DFT results

When the initial uptake of (1-ethyl-1,4-cyclohexadiene)(ethylbenzene)ruthenium after the inhibitor (dimethylamino)trimethylsilane (100 Pa; a layer with a one-molecule gap in each cell wherever it stays) on clean Ru(0001) surface versus an a-SiO₂ surface with 4.1 OH groups per nm² (precursor pressure at the surface 10 Pa) is calculated with transition-state theory on optB88-vdW//r²SCAN+rVV10 (no better than guessing on published processes) (remark: r2SCAN+rVV10 missed its lab check on sticking probabilities; first steps on ideal surfaces, not a film's selectivity; one patch of a glass that a learned potential made; the limits are for a further step that takes 1 s or no time; the reference surface relaxed to a lower form; the slab has a lower form; this approach missed its lab check on selectivity; uptake on Ru(0001) may be too high; uptake on SiO2 is rough), the lower limit of the common logarithm of the Ru(0001)-to-SiO₂ uptake-rate ratio at 150 °C is 6.3, the lower limit of the common logarithm of the Ru(0001)-to-SiO₂ uptake-rate ratio at 250 °C is 5.1, the maximum log10 ratio of uptake rates, Ru(0001) over SiO₂, at 150 °C (upper bound) is 16.3 and the maximum log10 ratio of uptake rates, Ru(0001) over SiO₂, at 250 °C (upper bound) is 17.1.